| crystal | system | method | remark | result |
|---|---|---|---|---|
| hexagonal La2O3(0001) surface with a hydroxyl density of 10.0 OH/nm² | MoO2Cl2 adsorbed on a full inhibitor layer of aniline (bound by aniline + OH* → C6H6N* + H2O; 3.3 per nm²), less one molecule per cell,, surface cell area 1.20 nm² | rev-vdW-DF2//r²SCAN+rVV10 | not checked against measurements; includes a rearrangement of the surface; the slab has a lower form; the surface has many forms, and lower ones may exist | molecular adsorption energy (negative if bound) -1.36 eV |
| amorphous HfO2 with 6.7 OH/nm² | reaction O-H* + ZrCl4 → O-ZrCl3* + HCl at a full inhibitor layer of (dimethylamino)trimethylsilane (bound by SiMe3(NMe2) + H* → SiC3H9* + C2H7N; 2.5 per nm²), less one molecule per cell,, surface cell area 1.19 nm², p = 10 Pa | transition-state theory on ωB97M-V//r²SCAN+rVV10 | not checked against measurements; one patch of a glass that a learned potential made; with estimated vibrations | activation energy for reaction out of the adsorbed state from the Arrhenius equation at 250 °C 1.04 eV; base-10 logarithm of the unimolecular rate constant from the adsorbed state in s⁻¹ at 250 °C 3.0; log10(k_rev/s⁻¹) at 250 °C 8.6; log10 of the probability of reaction per gas-surface collision at 250 °C 0.0 |
| hydroxylated rutile SnO2(110), with 4.7 terminal OH and 4.7 bridging OH per nm² | reaction O-[C3H9Si]* + Hf(NMe2)4 → O-Hf(NMe2)3* + [C3H9Si]NMe2 (Hf(NMe2)4 = tetrakis(dimethylamido)hafnium) at a full inhibitor layer of (dimethylamino)trimethylsilane (bound by SiMe3(NMe2) + H* → SiC3H9* + C2H7N; 2.3 per nm²), less one molecule per cell,, surface cell area 1.29 nm², p = 10 Pa | transition-state theory on HSE06-D3(BJ)//r²SCAN+rVV10 | not checked against measurements; from a constrained structure, not a true saddle; other bonds change too; sensitive to the slab's thickness; with estimated vibrations | log10 of the net turnover frequency in s⁻¹ at 150 °C, neglecting competing reactions -30.4; log10 of the net turnover frequency in s⁻¹ at 250 °C, neglecting competing reactions -25.6; log10 of the net turnover frequency in s⁻¹ at 350 °C, neglecting competing reactions -22.3 |
| clean (100)-oriented TiN surface | reaction [C4H9S]* + TiBr4 → Br* + [C4H9S]TiBr3 at a full inhibitor layer of butanethiol (bound by BuSH → C4H9S* + ½ H2; 5.6 per nm²), surface cell area 1.78 nm², p = 10 Pa | transition-state theory on r²SCAN+rVV10 | not checked against measurements; a higher saddle may lie on the way; from a constrained structure, not a true saddle; other bonds change too; the reference layer relaxed to a lower form; the top may be a constrained point on the way into the layer; with estimated vibrations | log10 of the net turnover frequency in s⁻¹ at 250 °C, neglecting competing reactions -24.3; log10 of the net turnover frequency in s⁻¹ at 400 °C, neglecting competing reactions -19.1; log10 of the net turnover frequency in s⁻¹ at 550 °C, neglecting competing reactions -15.8 |
| W(110) (clean surface) | reaction [C6H6N]* + WF6 → F* + [C6H6N]WF5* at a full inhibitor layer of aniline (bound by aniline → C6H6N* + ½ H2; 2.7 per nm²), surface cell area 1.48 nm² | optB88-vdW//r²SCAN+rVV10 | not checked against measurements; from a constrained structure, not a true saddle; the adsorbed precursor is ionized, so this holds only at about one per cell | activation energy from the adsorbed state 1.22 eV |
| amorphous Si3N4 with 4.3 NH2 and 4.3 NH per 100 Å² of surface | reaction N-H* + CCTBA → N-Co2(CO)6(C6H10·H)* (with further changes of bonds; CCTBA = dicobalt hexacarbonyl tert-butylacetylene), surface cell area 1.16 nm² | HSE06-D3(BJ)//r²SCAN+rVV10 | not checked against measurements; its edge-sharing tetrahedra may be unusually reactive; one patch of a glass that a learned potential made; other bonds change too; the slab has a lower form | E(adsorbed products) − E(separated reactants) -0.43 eV |
| Cu(111) (clean surface) | reaction [C3H2N2]H* + Ru(EtCp)2 → [C3H2N2]Ru(EtCp)* + EtCpH (Ru(EtCp)2 = bis(ethylcyclopentadienyl)ruthenium) at a full inhibitor layer of imidazole (bound by imidazole → C3H3N2* + ½ H2; 6.1 per nm²), less one molecule per cell,, surface cell area 1.48 nm² | r²SCAN+rVV10 | not checked against measurements; a spectator ligand has slipped on or left its metal | E(adsorbed products) − E(separated reactants) 2.76 eV |
| Ru(0001) (clean surface) | reaction RuO4 → RuO4* (between the inhibitors) at a full inhibitor layer of 1-octanethiol (bound by OctSH → C8H17S* + ½ H2; 5.7 per nm²), surface cell area 1.57 nm² | r²SCAN+rVV10 | not checked against measurements; the inhibitors move aside, over an unknown barrier | E(adsorbed products) − E(separated reactants) -2.37 eV |
| methylated amorphous SiO2 (a model of SiOCH), with 2.8 Si-CH3 and 1.4 OH per nm², carrying the product of O-H* + Mo(MeCp)(CO)2(NO) → O-Mo(CO)2(NO)* + MeCpH | H2 adsorbed, surface cell area 1.45 nm², p = 10 Pa | transition-state theory on HSE06-D3(BJ)//r²SCAN+rVV10 | not checked against measurements; one patch of a glass that a learned potential made; the slab may have a lower form | log10(equilibrium coverage) of the molecularly adsorbed species at 250 °C, as a fraction of sites and with reactions neglected -9.7 |
| hydroxylated wurtzite ZnO(0001), with 5.6 bridging OH per nm² | reaction O-[C3H9Si]* + MoO2Cl2 → O-MoOCl2(O[C3H9Si])* at a full inhibitor layer of (dimethylamino)trimethylsilane (bound by SiMe3(NMe2) + H* → SiC3H9* + C2H7N; 2.8 per nm²), less one molecule per cell,, 1.44 nm² cell | r²SCAN+rVV10 | an unconfirmed saddle; other bonds change too; the polar slab has an unscreened field | shorter active Si-O distance in the transition state 1.87 Å; longer reacting Si-O distance at the transition state 2.06 Å; TS bond length of the reacting Mo–O pair 1.87 Å |
| bare Rh(111) | reaction [C4H9S]* + Hf(NMe2)4 → NMe2* + [C4H9S]Hf(NMe2)3 (Hf(NMe2)4 = tetrakis(dimethylamido)hafnium) at a full inhibitor layer of butanethiol (bound by BuSH → C4H9S* + ½ H2; 7.0 per nm²), 0.99 nm² cell, gas at 10 Pa | transition-state theory on optB88-vdW//r²SCAN+rVV10 | not checked against measurements; a surface atom is drawn up, over an unknown barrier; an inhibitor lifts off the surface, over an unknown barrier; from a constrained structure, not a true saddle; its electronic state is in doubt; r2SCAN+rVV10's magnetism here may be an artefact; the final products' energy is unknown; with estimated vibrations | log10 of the net turnover frequency in s⁻¹ at 150 °C, neglecting competing reactions -38.5; log10 of the net turnover frequency in s⁻¹ at 250 °C, neglecting competing reactions -32.4; log10 of the net turnover frequency in s⁻¹ at 350 °C, neglecting competing reactions -28.3 |
| bare Mo(110) | reaction MoCl5 → MoCl4* + Cl* at a full inhibitor layer of (dimethylamino)dimethyl(octyl)silane (bound by SiMe2(nOct)(NMe2) → SiC12H28N* + ½ H2; 2.6 per nm²), 1.54 nm² cell, gas at 10 Pa | transition-state theory on optB88-vdW//r²SCAN+rVV10 | not checked against measurements; a product has no bond to the surface, and might desorb; each molecule is taken to wait as the bound ion; from a constrained structure, not a true saddle; with estimated vibrations | log10(k_rev/s⁻¹) at 400 °C -1.7 |
| bare cubic TaN(100), distorted | MoCl5 adsorbed, surface cell area 1.54 nm² | r²SCAN+rVV10 | includes a rearrangement of the surface; the ideal slab's distortion is peculiar to this cell | difference in cell dipole moment, after minus before adsorption (positive if its positive end points outward) -1.45 e Å; work function change ΔΦ on adsorption 1.64 eV; ZPE correction to E_ads 0.04 eV; molar entropy of adsorption (harmonic) at 250 °C and 1 bar -220 J/(mol K) |
| amorphous Al2O3 with 7.2 OH/nm² | reaction [C8H19O3P]* + Mo(CO)6 → [C8H19O3P]Mo(CO)5* + CO at a full inhibitor layer of octylphosphonic acid (bound by OctPO3H2 → OctPO3H2*; 4.5 per nm²), surface cell area 1.11 nm², p = 10 Pa | transition-state theory on optB88-vdW//r²SCAN+rVV10 | not checked against measurements; from a constrained structure, not a true saddle; one patch of a glass that a learned potential made; the reference layer relaxed to a lower form; the slab has a lower form; with estimated vibrations | activation energy for reaction out of the adsorbed state from the Arrhenius equation at 250 °C 5.31 eV; base-10 logarithm of the unimolecular rate constant from the adsorbed state in s⁻¹ at 250 °C -38.9; log10 of the probability of reaction per gas-surface collision at 250 °C -49.8 |
| Co(0001) (clean surface) | tetrakis(ethylmethylamido)hafnium adsorbed, surface cell area 1.47 nm² | rev-vdW-DF2//r²SCAN+rVV10 | this method missed its lab check on desorption | molecular adsorption energy (negative if bound) -2.08 eV |
| GaN(0001), with OH on three in four of the top Ga atoms and H2O on the rest | MoCl5 adsorbed, 1.05 nm² cell | transition-state theory on rev-vdW-DF2//r²SCAN+rVV10 | not checked against measurements; a lower, reacted state exists; includes a surface proton's move; the polar slab has an unscreened field; the slab has a lower form | activation energy of non-dissociative desorption at 250 °C (Arrhenius) 1.66 eV; base-10 logarithm of the rate constant for desorption of the intact molecule in s⁻¹ at 150 °C 0.0; base-10 logarithm of the rate constant for desorption of the intact molecule in s⁻¹ at 250 °C 3.8; base-10 logarithm of the rate constant for desorption of the intact molecule in s⁻¹ at 350 °C 6.4; base-10 logarithm of the rate constant for desorption of the intact molecule in s⁻¹ at 450 °C 8.2 |
| Si(100)(2×1) saturated with one NH2/H pair per dimer (all NH2 on one side of the row) | reaction N-H* + Hf(NMe2)4 → N-Hf(NMe2)3* + HNMe2 (Hf(NMe2)4 = tetrakis(dimethylamido)hafnium) at a full inhibitor layer of butanethiol (bound by BuSH + NH2* → C4H9S* + NH3; 3.4 per nm²), less one molecule per cell,, surface cell area 1.18 nm² | r²SCAN+rVV10 | not checked against measurements; an unconfirmed saddle | ΔE‡ relative to the separated reactants -0.01 eV; activation energy from the adsorbed state 0.84 eV |
| amorphous MoO3 with 4.1 OH/nm² (model of the native oxide on Mo) | reaction MoCl5 → MoCl4* + Cl* at a full inhibitor layer of acetic acid (bound by AcOH + OH* → C2H3O2* + H2O; 4.1 per nm²), less one molecule per cell,, surface cell area 1.46 nm² | optB88-vdW//r²SCAN+rVV10 | not checked against measurements; a structure isn't fully relaxed; from a constrained structure, not a true saddle; may be too low, as electrons probably enter the slab's coarsely sampled conduction band; one patch of a glass that a learned potential made; the reference layer relaxed to a lower form | ΔE‡ relative to the separated reactants -0.78 eV; shift of the transition-state energy by the inhibitor, inhibited less uninhibited surface, each at its best site 0.10 eV |
| amorphous InGaZnO4 with 6.9 OH/nm² | reaction [C6H6N]* + Ru(tmm)(CO)3 → [C6H6N]Ru(tmm)(CO)2* + CO (Ru(tmm)(CO)3 = tricarbonyl(trimethylenemethane)ruthenium) at a full inhibitor layer of aniline (bound by aniline + OH* → C6H6N* + H2O; 4.3 per nm²), less one molecule per cell,, surface cell area 1.16 nm² | r²SCAN+rVV10 | a spectator ligand has slipped on or left its metal; one patch of a glass that a learned potential made; the slab has a lower form | TS bond length of the reacting Ru–N pair 2.39 Å; TS bond length of the reacting Ru–C pair 3.12 Å |
| bare Ir(111) | reaction HfCl4 → HfCl3* + Cl* at a full inhibitor layer of aniline (bound by aniline → aniline*; 1.3 per nm²), 1.59 nm² cell, gas at 10 Pa | transition-state theory on rev-vdW-DF2//r²SCAN+rVV10 | not checked against measurements; with estimated vibrations | activation energy for reaction out of the adsorbed state from the Arrhenius equation at 250 °C 0.47 eV; base-10 logarithm of the unimolecular rate constant from the adsorbed state in s⁻¹ at 250 °C 8.6; log10(k_rev/s⁻¹) at 250 °C 8.2; base-10 logarithm of the per-site forward rate in s⁻¹ at 250 °C, assuming no reverse reaction 4.1 |
| clean (001) surface of C54-TiSi2 | H2 adsorbed on a full inhibitor layer of 3-hexyne (bound by hexyne → C6H9* + H*; 2.6 per nm²), surface cell area 1.57 nm² | optB88-vdW//r²SCAN+rVV10 | r2SCAN+rVV10 missed its lab check on layers' densities and losses; the slab has a lower form | molecular adsorption energy (negative if bound) -0.07 eV |
| amorphous WO3, OH coverage 4.1 nm⁻² (native WOx model) | reaction Ru(chd)(CO)3 → C9H7O3Ru* + H* (by C-H scission; Ru(chd)(CO)3 = tricarbonyl(1,3-cyclohexadiene)ruthenium), surface cell area 1.46 nm², p = 10 Pa | transition-state theory on HSE06-D3(BJ)//r²SCAN+rVV10 | r2SCAN+rVV10 missed its lab check on sticking probabilities; a higher saddle may lie on the way; an unconfirmed saddle; an upper limit; one patch of a glass that a learned potential made; with estimated vibrations | base-10 logarithm of the unimolecular rate constant from the adsorbed state in s⁻¹ at 250 °C -9.8 |